Simulation summary

We ran HSE on the F–F complex (F_O–F_O) in HfO2 (space group Pca21, orthorhombic) (most stable geometry for each charge state) (remark: the pair may not be bound; not checked against measurements) and found that its lowest principal value of the elastic dipole (positive if it expands the crystal) (charge +2, Fermi level at the valence band top) is -3.3 eV, its middle principal value of the elastic dipole (positive if it expands the crystal) (charge +2, Fermi level at the valence band top) is 1.9 eV and its highest principal value of the elastic dipole (positive if it expands the crystal) (charge +2, Fermi level at the valence band top) is 7.9 eV.

We ran RPBE//rev-vdW-DF2 on the reaction Rh(Me-amd)(CO)2(g) → Rh(s) + CH3NC(CH3)NCH2(g) + 2 CO(g) + 1/2 H2(g) (Me-amd: N,N'-dimethylacetamidinate) (remark: this method missed its lab check, putting depositions too far uphill) and found that its electronic reaction energy is 2.40 eV, its reaction free energy with each gas at 1 bar (200 °C) is 0.48 eV, its reaction free energy with each gas at 1 bar (300 °C) is 0.14 eV and its reaction free energy with each gas at 1 bar (400 °C) is -0.20 eV.

When a Ga atom (bonded to 4 O; 2.47 Å from the defect) at interstitial H (charge -1; as a hydroxyl; nearest metals Zn at 2.3 Å, Zn at 2.4 Å, Ga at 2.5 Å, Ga at 2.6 Å and In at 2.6 Å) in amorphous In-Ga-Zn oxide (In:Ga:Zn = 3:1:1) is calculated with LAK on r2SCAN geometries (remark: such values missed their lab check; a learned potential made the glass; it may ionize in a larger cell; metals trap two of the electrons, and in HSE06 such forms are almost never as stable as charge +1), the quadrupole coupling C_Q of ⁷¹Ga is -18.7 MHz.

When an O atom (bonded to C, and to Si of the surface; one of 2 alike) of intact adsorbed CO2 on bare CoSi2(111), ending in a Si-Co-Si trilayer (coverage 0.91 per nm²) is calculated with r2SCAN ΔSCF on r2SCAN+rVV10 geometries (remark: its lab check passed, but had no case like this), the core-level O 1s binding energy (from the Fermi level, calibrated to one measured line) is 531.61 eV.

When K on the Al site in wurtzite AlN (space group P63mc, hexagonal) (q = -2, defect density 1×10²⁰ cm⁻³, without phonon-carrier scattering, orientational average) is calculated with r2SCAN + T-matrix and Boltzmann transport (remark: this method missed its lab check on dopants that give free carriers; the defect's scattering is probably a little low), the lattice thermal conductivity at 300 K (free paths limited by boundaries to 20 nm) is 26.4 W/(m K), the lattice thermal conductivity at 300 K (free paths limited by boundaries to 100 nm) is 50.5 W/(m K) and the lattice thermal conductivity at 300 K (free paths limited by boundaries to 1000 nm) is 76.6 W/(m K).

When polar orthorhombic (Pca21) ZrO2 with La on 6.25% of the cation sites and Nb on 6.25% of the cation sites ((001) film at +2% biaxial strain, one quasi-random Zr28La2Nb2O64 cell) is calculated with r2SCAN+rVV10 (remark: not checked against measurements), the mean static permittivity (at fixed strain) is 31.1, the static permittivity normal to the film (at fixed strain) is 33.8, the mean optical permittivity is 5.09, the static permittivity along the long axis a (at fixed strain) is 23.3, the static permittivity along b (at fixed strain) is 36.0 and the static permittivity along the polar axis c (at fixed strain) is 33.8.

We ran RPBE//rev-vdW-DF2 on the Al(C2H5)3 + CuCl → Al(C2H5)3Cl + Cu reaction with all species adsorbed on Al-terminated θ-CuAl2(001) (remark: further bonds break past the saddle) and found that its activation barrier from the separately adsorbed reactants is 0.58 eV.

We ran PBE0-D3(BJ) on r2SCAN+rVV10 geometries on the reaction Si-O + H2S → Si-SH + H-O of one molecule with one Si-O bond in organosilicate glass (SiCOH) with CH3/Si = 2/3 (Si27C18O45H54 model) (on average for 3 bonds taken as representative) (remark: barely checked against measurements; the glass is a bond-switching model; probably about 0.2 eV too low, to judge by coupled cluster on molecules) and found that its transition-state energy (relative to the free gas and the empty glass) is 1.89 eV and its activation barrier (from the molecule's lowest state beside the bond) is 2.16 eV.

We ran LC-ωPBE-D3(BJ)/SMD//B3LYP-D4 on the aqueous cleavage of the Si-H bond of Si(OSiH3)(SiH3)(OH)-H (a cluster model of silicon with oxygen) by HF2⁻ (associative pathway, 3 additional explicit waters, etchant concentration 1 mol/L) (remark: this method missed its lab check) and found that its Gibbs energy of the reactant complex relative to the separated reactants (25 °C) is 21.4 kJ/mol, its Gibbs energy of the first transition state relative to the separated reactants (Si-F forms, 25 °C) is 50.5 kJ/mol, its Gibbs energy of the intermediate relative to the separated reactants (adduct, 25 °C) is 32.9 kJ/mol, its Gibbs energy of the second transition state relative to the separated reactants (Si-H breaks and H transfer, 25 °C) is 53.0 kJ/mol and its Gibbs energy of the product complex relative to the separated reactants (25 °C) is -76.3 kJ/mol.

We ran optB88-vdW//rev-vdW-DF2 on Ta(HCl)N/ε-TaN(10-11) (N-terminated surface) (remark: the same calculation in rev-vdW-DF2 missed its lab check; some starts fell apart, so it may be short-lived) and found that its formation energy (against Ta(s), HCl(g), NH3(g) and H2(g)) is -1.16 eV.

When the hcp Ru(0001) / Mo-terminated A15 Mo3Si(001) junction (listed from the bottom up, matched at 15:4 surface cells, strained by up to 1.1%, each crystal's close-packed rows turned from the last one's by 14°) is calculated with r2SCAN + Landauer transport (remark: this method missed its lab check on sharp joins of pure metals; an idealized interface; may not be converged), the specific resistance is 1.24 fΩ m², the mean electron reflection probability (incident from the lower Ru) is 72.5 %, the mean electron reflection probability (incident from the upper Mo3Si) is 42.6 % and the Landauer conductance per area is 0.4626 ×10¹⁵ S/m².

We ran RPBE on Cu (space group Fm-3m, cubic) (shear plane (111), shear direction [-1-12], remaining stresses zero) (remark: not checked against measurements; in r2SCAN an instability sets in before the peak) and found that its engineering shear strain at the peak stress is 28 %.